Relaxed structures from a DFT study of Pt on Zr's site in HfZrO4 (P21)

They can include metastable forms and reference structures, such as a clean host or a free molecule. Learned potentials proposed many of the starting structures, and made any amorphous part.

A periodic cell (Hf16O64PtZr15, charge +3, net moment 1 μB), relaxed in DD-RSH-CAM with forces of up to 0.34 eV/Å left:
96
Lattice="-0.0046 0 10.5321 10.0993 0 5.2652 -0.0023 10.1551 5.266" pbc="T T T"
O 2.188 0.613 1.847
Pt 1.285 2.263 2.325
O 0.316 3.878 2.833
O 2.724 3.096 3.322
O 0.244 1.306 3.753
O 5.236 1.263 3.838
O 0.139 6.365 3.866
O 0.085 3.856 4.231
O 2.9 0.702 4.532
O 7.885 0.659 4.461
Hf 3.905 2.447 5.186
Hf 1.223 5.17 5.525
O 2.251 3.353 5.92
O 2.178 8.366 5.945
O 7.375 3.384 6.029
O 10.005 1.447 6.429
O 4.851 6.327 6.426
O 4.924 1.242 6.479
O 4.934 3.773 6.718
O 2.25 0.806 7.104
O 7.32 0.808 7.098
O 7.188 5.87 7.128
O 2.214 5.882 7.174
Zr 1.202 2.485 7.699
Zr 6.215 7.626 7.714
Zr 1.175 7.675 7.73
Zr 6.275 2.531 7.754
Zr 8.924 0.004 8.047
Zr 3.892 5.083 8.041
Zr 8.743 5.197 8.146
Zr 3.902 10.115 8.076
O 7.91 8.315 8.594
O 2.863 8.364 8.618
O 7.895 3.345 8.659
O 2.756 3.364 8.668
O 0.118 1.254 8.996
O 5.209 1.276 9.097
O 5.215 6.345 9.085
O 0.194 6.35 9.1
O 5.184 3.806 9.344
O 0.166 8.896 9.315
O 5.232 8.879 9.316
O 0.021 3.826 9.553
O 2.812 0.791 9.741
O 7.884 0.778 9.75
O 2.871 5.853 9.78
O 7.839 5.893 9.821
Hf 3.849 2.519 10.331
Hf 8.824 2.466 10.409
Hf 3.876 7.618 10.357
Hf 8.934 7.651 10.368
Hf 1.26 5.108 10.626
Hf 6.196 5.073 10.703
Hf 1.228 10.107 10.655
Hf 6.232 10.099 10.703
O 7.205 3.303 11.249
O 2.104 3.239 11.303
O 2.222 8.368 11.253
O 7.264 8.378 11.269
O 9.941 1.205 11.644
O 4.836 1.263 11.719
O 4.871 6.344 11.73
O 9.908 6.396 11.762
O 9.925 8.972 11.911
O 4.79 3.795 11.968
O 9.964 3.801 12.008
O 4.904 8.871 11.956
O 7.251 0.794 12.376
O 2.231 5.848 12.375
O 7.23 5.806 12.436
Zr 6.167 2.524 12.965
Zr 1.199 7.558 13.007
Zr 6.275 7.606 13.009
Zr 3.891 5.168 13.287
Zr 3.878 10.128 13.309
Zr 8.896 5.082 13.358
O 7.811 3.295 13.868
O 2.834 8.378 13.877
O 7.921 8.392 13.891
O 5.205 6.356 14.351
O 5.082 3.801 14.608
O 0.159 8.892 14.558
O 5.208 8.888 14.594
O 2.811 5.837 15.006
O 7.84 5.883 15.033
Hf 8.763 2.412 15.481
Hf 3.857 7.614 15.618
Hf 8.918 7.58 15.627
Hf 6.205 5.065 15.934
Hf 1.173 10.131 15.862
Hf 6.211 10.139 15.95
O 7.284 8.425 16.525
O 9.887 6.145 16.979
O 9.952 8.779 17.2
O 4.878 8.879 17.201
Zr 8.893 10.07 18.486

A periodic cell (Hf16O64PtZr15, charge +2), relaxed in DD-RSH-CAM with forces of up to 0.12 eV/Å left:
96
Lattice="-0.0046 0 10.5321 10.0993 0 5.2652 -0.0023 10.1551 5.266" pbc="T T T"
O 2.164 0.584 1.93
Pt 1.254 2.294 2.188
O 2.659 3.148 3.25
O 0.2 1.4 3.673
O 5.23 1.263 3.827
O 0.16 6.418 3.879
O 2.899 0.716 4.532
O 7.87 0.662 4.462
O 2.826 5.805 4.51
Hf 3.898 2.453 5.176
Hf 1.165 5.113 5.502
O 2.224 3.308 5.895
O 7.32 3.341 6.005
O 2.192 8.358 5.966
O 10.012 1.376 6.363
O 4.909 1.239 6.467
O 4.863 6.323 6.45
O 4.909 3.772 6.716
O 2.248 0.755 7.126
O 7.314 0.805 7.093
O 7.203 5.818 7.175
O 2.2 5.863 7.205
Zr 1.224 2.471 7.718
Zr 1.173 7.647 7.739
Zr 6.246 7.587 7.739
Zr 6.262 2.539 7.751
Zr 8.919 0.025 8.052
Zr 3.865 5.078 8.057
Zr 3.911 10.096 8.077
Zr 8.836 5.146 8.224
O 2.819 3.311 8.624
O 7.877 3.33 8.63
O 2.867 8.332 8.63
O 7.921 8.341 8.603
O 0.101 1.271 8.977
O 5.225 1.258 9.085
O 5.196 6.341 9.107
O 0.194 6.361 9.136
O 5.213 3.804 9.344
O 0.177 8.93 9.315
O 5.227 8.869 9.336
O 0.006 3.833 9.622
O 10.031 4.008 9.624
O 2.83 0.762 9.762
O 7.904 0.771 9.751
O 2.859 5.806 9.836
O 7.827 5.924 9.832
Hf 3.898 2.507 10.316
Hf 8.896 2.542 10.382
Hf 3.867 7.594 10.364
Hf 8.935 7.66 10.382
Hf 1.208 5.104 10.72
Hf 6.21 5.074 10.715
Hf 1.236 10.126 10.659
Hf 6.222 10.097 10.704
O 2.178 3.181 11.213
O 7.229 3.322 11.255
O 2.216 8.367 11.257
O 7.263 8.383 11.279
O 9.974 1.245 11.612
O 4.854 1.247 11.707
O 4.868 6.341 11.754
O 9.89 6.38 11.778
O 9.926 8.946 11.917
O 4.802 3.793 11.973
O 4.904 8.866 11.969
O 9.995 3.803 12.168
O 7.253 0.794 12.381
O 2.206 5.832 12.439
O 0.233 3.894 12.482
O 7.227 5.812 12.463
Zr 6.175 2.525 12.957
Zr 1.181 7.596 13.008
Zr 6.28 7.609 13.023
Zr 3.896 5.169 13.313
Zr 3.881 10.112 13.319
Zr 8.903 5.094 13.388
O 7.798 3.306 13.882
O 2.849 8.358 13.893
O 7.922 8.395 13.902
O 5.217 6.356 14.376
O 5.059 3.801 14.604
O 0.168 8.914 14.562
O 5.217 8.874 14.611
O 7.851 5.889 15.078
Hf 8.743 2.412 15.477
Hf 3.863 7.588 15.637
Hf 8.935 7.61 15.641
Hf 1.201 10.099 15.874
Hf 6.245 10.133 15.948
Hf 6.213 5.062 15.966
O 7.296 8.416 16.544
O 9.895 6.29 17.014
O 4.897 8.858 17.224
O 9.959 8.851 17.198
Zr 8.892 10.097 18.485

A periodic cell (Hf16O64PtZr15, charge +1, net moment 1 μB), relaxed in DD-RSH-CAM with forces of up to 0.31 eV/Å left:
96
Lattice="-0.0046 0 10.5321 10.0993 0 5.2652 -0.0023 10.1551 5.266" pbc="T T T"
O 2.192 0.605 1.947
Pt 1.207 2.311 2.165
O 2.58 3.207 3.226
O 0.18 1.39 3.68
O 5.237 1.261 3.837
O 0.171 6.399 3.843
O 2.886 0.74 4.54
O 7.907 0.751 4.521
O 2.839 5.8 4.512
Hf 3.876 2.465 5.181
Hf 1.161 5.102 5.47
O 2.214 3.307 5.932
O 7.268 3.311 5.994
O 2.212 8.348 5.978
O 9.998 1.29 6.375
O 4.878 6.323 6.444
O 4.902 1.251 6.463
O 4.892 3.786 6.724
O 2.238 0.77 7.147
O 7.289 0.779 7.141
O 2.196 5.849 7.201
O 7.231 5.804 7.172
Zr 1.196 2.521 7.741
Zr 1.177 7.629 7.742
Zr 6.268 7.567 7.747
Zr 6.25 2.541 7.753
Zr 8.919 0.012 8.057
Zr 3.852 5.072 8.07
Zr 8.936 5.061 8.127
Zr 3.923 10.095 8.088
O 2.846 3.288 8.625
O 7.865 3.302 8.642
O 2.863 8.332 8.633
O 7.902 8.395 8.625
O 0.145 1.272 9.03
O 5.228 1.255 9.097
O 5.189 6.338 9.098
O 0.169 6.367 9.119
O 0.178 8.931 9.331
O 0.101 3.822 9.433
O 5.219 3.802 9.353
O 5.221 8.87 9.364
O 10.058 3.98 9.573
O 2.852 0.743 9.795
O 7.922 0.742 9.788
O 2.839 5.794 9.842
O 7.84 5.913 9.801
Hf 3.904 2.502 10.332
Hf 8.902 2.553 10.377
Hf 3.857 7.585 10.368
Hf 8.922 7.627 10.361
Hf 1.163 5.059 10.737
Hf 6.236 5.079 10.695
Hf 6.25 10.126 10.7
Hf 1.221 10.151 10.675
O 2.162 3.18 11.2
O 7.237 3.322 11.271
O 2.22 8.393 11.257
O 7.269 8.387 11.273
O 9.969 1.27 11.648
O 4.87 1.248 11.724
O 4.877 6.339 11.74
O 9.903 6.368 11.748
O 9.94 8.914 11.941
O 4.814 3.788 11.979
O 4.907 8.874 11.983
O 9.963 3.806 12.093
O 7.257 0.79 12.416
O 7.233 5.825 12.447
O 2.208 5.851 12.426
Zr 6.204 2.536 12.989
Zr 1.181 7.617 12.997
Zr 6.269 7.615 13.015
Zr 3.882 5.156 13.296
Zr 3.875 10.124 13.323
Zr 8.908 5.094 13.354
O 7.827 3.32 13.914
O 2.851 8.361 13.898
O 7.92 8.38 13.897
O 5.216 6.347 14.36
O 5.049 3.796 14.606
O 0.168 8.899 14.574
O 5.223 8.874 14.623
O 7.867 5.866 15.078
Hf 8.851 2.515 15.578
Hf 3.877 7.584 15.635
Hf 8.93 7.617 15.636
Hf 1.209 10.082 15.894
Hf 6.221 5.053 15.971
Hf 6.252 10.128 15.968
O 7.281 8.388 16.539
O 9.914 6.328 16.998
O 4.911 8.855 17.245
O 9.946 8.882 17.214
O 10.058 3.808 17.418
Zr 8.91 10.145 18.542

A periodic cell (Hf16O64PtZr15), relaxed in DD-RSH-CAM with forces of up to 0.24 eV/Å left:
96
Lattice="-0.0046 0 10.5321 10.0993 0 5.2652 -0.0023 10.1551 5.266" pbc="T T T"
O 2.208 0.609 1.953
Pt 1.253 2.319 2.191
O 2.739 3.224 3.277
O 0.206 1.393 3.699
O 5.244 1.247 3.822
O 0.159 6.399 3.833
O 7.907 0.76 4.538
O 2.824 5.819 4.537
O 2.885 0.708 4.55
Hf 3.805 2.499 5.063
Hf 1.211 0 5.411
Hf 1.159 5.078 5.464
O 2.2 3.302 5.989
O 7.28 3.328 5.994
O 2.213 8.351 5.976
O 4.878 1.27 6.438
O 10.009 1.303 6.406
O 4.874 6.339 6.444
O 4.883 3.81 6.7
O 7.277 0.781 7.144
O 2.211 0.748 7.167
O 2.187 5.841 7.203
O 7.23 5.812 7.174
Zr 1.2 2.526 7.748
Zr 6.227 2.552 7.723
Zr 1.183 7.628 7.738
Zr 6.263 7.571 7.745
Zr 8.926 0.024 8.056
Zr 3.848 5.069 8.061
Zr 8.93 5.057 8.118
Zr 3.924 10.102 8.084
O 2.852 3.283 8.639
O 7.856 3.29 8.632
O 2.869 8.319 8.625
O 7.898 8.402 8.623
O 0.152 1.274 9.059
O 5.229 1.26 9.089
O 5.183 6.337 9.088
O 0.167 6.368 9.112
O 5.22 3.803 9.337
O 0.172 8.932 9.331
O 0.119 3.823 9.434
O 5.219 8.866 9.365
O 10.035 3.987 9.577
O 7.928 0.731 9.792
O 2.856 0.751 9.803
O 2.837 5.788 9.844
O 7.832 5.917 9.796
Hf 3.911 2.51 10.347
Hf 8.903 2.546 10.372
Hf 3.856 7.578 10.374
Hf 8.909 7.624 10.363
Hf 1.16 5.065 10.748
Hf 6.225 5.077 10.698
Hf 6.232 10.141 10.703
O 2.187 3.206 11.229
O 2.205 8.382 11.249
O 7.253 3.32 11.269
O 7.26 8.389 11.271
O 4.885 1.246 11.715
O 9.959 1.272 11.667
O 4.88 6.335 11.72
O 9.907 6.363 11.737
O 4.862 3.79 11.95
O 9.94 8.913 11.946
O 4.894 8.877 11.98
O 9.957 3.804 12.097
O 7.264 0.778 12.415
O 7.241 5.822 12.443
O 2.196 5.855 12.433
Zr 6.217 2.537 12.991
Zr 1.175 7.62 12.999
Zr 6.24 7.593 13.011
Zr 3.8 5.025 13.321
Zr 3.873 10.139 13.312
Zr 8.909 5.09 13.351
O 7.858 3.304 13.909
O 2.839 8.378 13.893
O 7.91 8.377 13.886
O 5.186 6.321 14.349
O 5.14 3.784 14.602
O 0.165 8.903 14.591
O 5.221 8.87 14.614
O 7.865 5.865 15.074
Hf 8.873 2.524 15.603
Hf 3.871 7.577 15.614
Hf 8.923 7.62 15.624
Hf 1.216 10.096 15.913
Hf 6.209 5.066 15.961
Hf 6.251 10.123 15.962
O 7.274 8.38 16.531
O 9.904 6.339 16.989
O 4.913 8.863 17.243
O 9.939 8.889 17.221
O 10.062 3.82 17.412
Zr 8.911 10.154 18.562

A periodic cell (Hf16O64PtZr15, charge -1, net moment 1 μB), relaxed in DD-RSH-CAM with forces of up to 0.10 eV/Å left:
96
Lattice="-0.0046 0 10.5321 10.0993 0 5.2652 -0.0023 10.1551 5.266" pbc="T T T"
O 2.191 0.316 1.93
Pt 1.342 2.308 2.34
O 2.832 3.214 3.352
O 0.257 1.353 3.826
O 0.162 6.4 3.821
O 5.263 1.266 3.856
O 2.841 5.795 4.537
O 2.906 0.694 4.569
O 7.928 0.747 4.573
Hf 3.839 2.51 5.092
Hf 1.196 0.032 5.429
Hf 1.156 5.087 5.439
O 2.147 8.236 5.905
O 2.187 3.292 5.992
O 7.179 3.25 5.953
O 4.877 6.334 6.439
O 4.878 1.259 6.473
O 10.019 1.329 6.486
O 4.856 3.807 6.708
O 2.199 0.749 7.188
O 7.27 0.752 7.18
O 2.169 5.808 7.205
O 7.229 5.805 7.164
Zr 6.222 2.543 7.725
Zr 1.18 2.555 7.747
Zr 1.198 7.648 7.71
Zr 6.256 7.574 7.735
Zr 8.962 0.052 8.068
Zr 3.837 5.071 8.073
Zr 8.938 5.054 8.06
Zr 3.924 10.092 8.102
O 2.864 3.264 8.646
O 7.875 3.278 8.61
O 2.906 8.251 8.61
O 7.899 8.395 8.609
O 0.161 1.292 9.108
O 5.228 1.263 9.118
O 5.195 6.336 9.086
O 0.16 6.38 9.098
O 0.194 3.825 9.31
O 5.219 3.803 9.35
O 0.189 8.933 9.32
O 5.225 8.87 9.366
O 10.09 3.967 9.476
O 7.94 0.744 9.812
O 2.851 0.754 9.831
O 2.846 5.773 9.849
O 7.84 5.899 9.79
Hf 8.907 7.623 10.35
Hf 3.88 2.528 10.373
Hf 8.925 2.569 10.367
Hf 3.854 7.575 10.377
Hf 1.127 5.069 10.737
Hf 6.231 5.077 10.695
Hf 6.247 10.151 10.714
O 2.203 8.386 11.238
O 7.24 8.364 11.25
O 2.187 3.257 11.301
O 7.256 3.313 11.263
O 4.862 1.253 11.744
O 9.937 1.302 11.721
O 4.878 6.332 11.716
O 9.905 6.364 11.724
O 9.901 8.91 11.931
O 4.878 3.792 11.964
O 9.932 3.822 12.016
O 4.892 8.879 11.988
O 7.243 0.77 12.439
O 2.174 5.839 12.445
O 7.242 5.826 12.441
Zr 6.228 2.545 13.014
Zr 1.167 7.646 12.988
Zr 6.245 7.606 13.008
Zr 8.914 0.026 13.331
Zr 3.804 5.027 13.32
Zr 8.922 5.103 13.329
Zr 3.871 10.147 13.329
O 7.887 3.316 13.911
O 2.859 8.372 13.875
O 7.916 8.389 13.874
O 5.187 6.331 14.34
O 5.169 3.802 14.605
O 0.162 8.909 14.579
O 5.226 8.88 14.618
O 7.875 5.867 15.072
Hf 8.925 2.584 15.639
Hf 3.869 7.572 15.606
Hf 8.927 7.644 15.608
Hf 1.189 10.114 15.942
Hf 6.219 5.054 15.957
Hf 6.242 10.142 15.969
O 7.267 8.382 16.52
O 9.944 6.43 16.985
O 9.723 3.948 17.06
O 4.903 8.858 17.233
O 9.934 8.938 17.215

A periodic cell (Hf16O64PtZr15, charge -2), relaxed in DD-RSH-CAM with forces of up to 0.12 eV/Å left:
96
Lattice="-0.0046 0 10.5321 10.0993 0 5.2652 -0.0023 10.1551 5.266" pbc="T T T"
O 2.175 0.309 1.911
Pt 1.258 3.434 2.464
O 3.001 3.297 3.372
O 0.195 6.372 3.817
O 5.23 1.28 3.859
O 0.077 1.201 3.974
O 0.147 3.838 4.136
O 7.854 0.739 4.512
O 2.862 5.813 4.518
O 2.867 0.74 4.574
Hf 3.87 2.523 5.09
Hf 1.142 0.059 5.4
Hf 1.199 5.096 5.45
O 2.137 8.189 5.904
O 2.209 3.299 5.987
O 7.215 3.251 5.975
O 9.802 1.143 6.387
O 4.888 6.331 6.436
O 4.862 1.262 6.476
O 4.892 3.8 6.716
O 7.222 0.737 7.186
O 2.171 0.773 7.182
O 2.191 5.784 7.189
O 7.257 5.827 7.176
Zr 6.251 2.512 7.741
Zr 1.212 7.636 7.715
Zr 6.223 7.612 7.741
Zr 1.178 2.552 7.751
Zr 8.994 0.06 8.049
Zr 3.836 0.016 8.066
Zr 3.873 5.066 8.063
Zr 8.918 5.095 8.072
Zr 3.821 10.124 8.093
O 2.861 3.286 8.64
O 7.893 3.319 8.628
O 2.906 8.255 8.624
O 7.901 8.348 8.61
O 0.142 1.296 9.096
O 5.173 1.28 9.11
O 5.225 6.327 9.077
O 0.167 6.35 9.093
O 0.196 3.821 9.33
O 0.198 8.866 9.316
O 5.219 3.802 9.358
O 5.216 8.863 9.374
O 2.811 0.795 9.823
O 7.803 0.79 9.787
O 2.846 5.818 9.791
O 7.907 5.847 9.812
Hf 8.924 2.489 10.347
Hf 3.867 2.533 10.38
Hf 3.84 7.583 10.404
Hf 8.936 7.623 10.362
Hf 1.17 5.114 10.676
Hf 6.26 5.053 10.698
Hf 6.215 10.148 10.709
O 7.258 8.37 11.244
O 2.203 8.453 11.229
O 7.262 3.288 11.27
O 2.226 3.39 11.261
O 4.847 1.273 11.738
O 9.926 6.334 11.719
O 4.956 6.351 11.686
O 9.889 1.295 11.783
O 4.907 3.818 11.971
O 9.949 3.821 11.974
O 9.91 8.833 11.959
O 4.88 8.883 11.993
O 2.346 6.057 12.333
O 7.215 0.734 12.442
O 7.271 5.825 12.448
Zr 6.233 2.535 13.023
Zr 6.26 7.628 12.996
Zr 1.191 7.671 12.97
Zr 8.901 0.014 13.338
Zr 3.866 5.087 13.317
Zr 8.926 5.064 13.326
O 7.914 3.283 13.891
O 2.848 8.408 13.894
O 7.915 8.368 13.893
O 5.215 6.359 14.339
O 5.259 3.822 14.613
O 0.144 8.914 14.593
O 5.212 8.896 14.612
O 7.9 5.839 15.085
Hf 3.866 7.597 15.617
Hf 8.914 7.633 15.608
Hf 8.935 2.5 15.652
Hf 6.247 5.048 15.969
Hf 1.156 10.15 16.02
Hf 6.2 10.15 15.975
O 7.243 8.374 16.514
O 9.966 6.382 16.992
O 9.743 3.841 17.117
O 4.861 8.863 17.231
O 9.911 8.916 17.2

A periodic cell (Hf16O64PtZr15, charge -3, net moment 1 μB), relaxed in DD-RSH-CAM with forces of up to 0.16 eV/Å left:
96
Lattice="-0.0046 0 10.5321 10.0993 0 5.2652 -0.0023 10.1551 5.266" pbc="T T T"
O 1.981 0.102 2.062
O 2.902 3.417 3.452
O 5.22 1.282 3.838
O 0.165 6.399 3.796
O 0.109 1.225 3.975
O 7.85 0.776 4.51
O 2.854 5.83 4.527
O 2.883 0.724 4.581
Hf 3.872 2.547 5.078
Hf 6.234 0.004 5.442
Hf 1.14 0.063 5.408
Hf 1.188 5.066 5.421
O 2.127 8.2 5.882
O 2.211 3.284 6.011
O 7.223 3.252 5.985
O 9.805 1.146 6.395
O 4.888 6.329 6.426
O 4.869 1.266 6.462
O 4.879 3.803 6.727
O 2.172 0.749 7.2
O 7.221 0.727 7.182
O 2.19 5.793 7.195
O 7.251 5.804 7.186
Zr 6.232 2.515 7.743
Zr 1.206 7.646 7.7
Zr 6.241 7.58 7.731
Zr 1.188 2.559 7.768
Zr 3.843 0.005 8.06
Zr 8.993 0.067 8.055
Zr 8.974 5.015 8.051
Zr 3.843 5.064 8.092
Zr 3.864 10.107 8.085
O 7.881 3.273 8.61
O 2.924 8.251 8.598
O 7.888 8.379 8.6
O 2.882 3.244 8.66
O 0.164 1.293 9.126
O 5.179 1.264 9.094
O 5.201 6.34 9.069
O 0.146 6.371 9.075
O 0.255 3.82 9.339
O 0.188 8.879 9.307
O 5.204 8.898 9.347
O 5.225 3.806 9.388
O 10.096 3.953 9.487
O 7.83 0.774 9.779
O 2.814 5.873 9.785
O 7.857 5.871 9.795
O 2.825 0.728 9.873
Hf 8.953 2.527 10.347
Hf 8.899 7.589 10.347
Hf 3.872 2.506 10.421
Hf 3.84 7.597 10.368
Hf 6.258 5.048 10.709
Hf 1.136 5.14 10.737
O 2.187 8.422 11.219
O 7.221 8.363 11.223
O 7.311 3.313 11.287
O 2.502 3.734 11.323
O 4.938 1.235 11.712
O 4.907 6.336 11.671
O 9.928 6.322 11.697
O 9.908 1.318 11.795
O 9.861 8.812 11.931
O 4.997 3.796 12.037
O 9.975 3.819 12.03
O 4.867 8.882 11.983
O 7.252 0.736 12.427
O 7.275 5.848 12.445
O 2.202 6.008 12.434
Pt 2.112 2.117 12.547
Zr 6.283 2.529 13.044
Zr 6.239 7.619 12.995
Zr 1.153 7.696 12.977
Zr 8.902 0.044 13.343
Zr 3.797 5.055 13.267
Zr 8.94 5.079 13.316
O 7.953 3.301 13.912
O 2.839 8.405 13.881
O 7.893 8.385 13.877
O 5.19 6.347 14.313
O 5.276 3.805 14.635
O 0.124 8.913 14.58
O 5.212 8.883 14.6
O 7.888 5.847 15.077
Hf 3.861 7.575 15.597
Hf 8.906 7.639 15.591
Hf 8.976 2.568 15.691
Hf 6.231 10.129 15.948
Hf 6.246 5.048 15.974
Hf 1.112 10.095 15.969
O 7.236 8.351 16.505
O 9.929 6.452 16.986
O 9.803 3.933 17.065
O 4.86 8.851 17.225
O 9.896 8.958 17.19

A periodic cell (Hf16O64PtZr15, charge -4), relaxed in DD-RSH-CAM with forces of up to 0.19 eV/Å left:
96
Lattice="-0.0046 0 10.5321 10.0993 0 5.2652 -0.0023 10.1551 5.266" pbc="T T T"
O 1.927 0.106 2.145
O 2.878 3.463 3.559
O 5.201 1.283 3.826
O 0.158 6.412 3.791
O 0.091 1.225 3.987
O 7.823 0.794 4.494
O 2.837 5.872 4.538
O 2.881 0.732 4.579
Hf 3.857 2.553 5.066
Hf 6.228 0.007 5.445
Hf 1.138 0.068 5.397
Hf 1.208 5.051 5.42
O 2.149 8.23 5.895
O 7.226 3.257 5.992
O 2.211 3.287 6.056
O 9.671 1.109 6.412
O 4.888 6.338 6.421
O 4.861 1.263 6.462
O 4.875 3.81 6.729
O 2.16 0.743 7.192
O 7.179 0.706 7.204
O 2.194 5.791 7.199
O 7.245 5.807 7.184
Zr 6.223 2.515 7.74
Zr 6.236 7.589 7.729
Zr 1.215 7.651 7.697
Zr 1.181 2.559 7.776
Zr 8.979 0.054 8.059
Zr 8.964 5.027 8.056
Zr 3.847 5.06 8.097
Zr 3.836 10.127 8.071
O 7.873 3.275 8.612
O 2.93 8.256 8.596
O 7.896 8.38 8.601
O 2.876 3.228 8.68
O 5.191 1.266 9.09
O 5.197 6.344 9.057
O 0.146 6.378 9.072
O 0.163 1.311 9.15
O 0.263 3.834 9.348
O 0.182 8.876 9.314
O 5.212 8.9 9.335
O 5.224 3.811 9.383
O 10.084 3.969 9.496
O 2.891 0.613 9.808
O 7.828 0.772 9.779
O 2.811 5.885 9.78
O 7.853 5.879 9.801
Hf 8.956 2.527 10.346
Hf 8.918 7.6 10.348
Hf 3.85 2.446 10.412
Hf 3.847 7.601 10.364
Hf 6.259 5.037 10.712
Hf 1.149 0.009 10.772
Hf 1.151 5.141 10.755
O 2.186 8.429 11.208
O 7.236 8.373 11.221
O 7.318 3.308 11.288
O 2.566 3.802 11.363
O 4.921 6.336 11.648
O 4.971 1.231 11.703
O 9.946 6.319 11.688
O 9.908 1.321 11.802
O 9.876 8.802 11.934
O 9.973 3.819 12.037
O 4.869 8.866 11.959
O 5.024 3.792 12.057
Pt 2.101 2.068 12.278
O 7.267 0.722 12.421
O 7.287 5.846 12.447
O 2.193 6.022 12.442
Zr 6.296 2.519 13.048
Zr 6.229 7.599 12.986
Zr 1.155 7.709 12.982
Zr 3.756 4.99 13.275
Zr 8.946 5.08 13.321
Zr 3.847 10.154 13.303
Zr 8.914 0.046 13.36
O 2.865 8.37 13.848
O 7.966 3.302 13.915
O 7.888 8.366 13.878
O 5.19 6.332 14.31
O 5.299 3.785 14.643
O 0.141 8.939 14.591
O 5.23 8.876 14.578
O 7.891 5.842 15.082
Hf 3.862 7.589 15.582
Hf 8.912 7.637 15.592
Hf 8.98 2.576 15.706
Hf 6.235 10.123 15.941
Hf 6.237 5.053 15.966
O 7.234 8.343 16.503
O 9.925 6.453 16.987
O 9.804 3.943 17.075
O 4.86 8.862 17.221
O 9.893 8.964 17.19
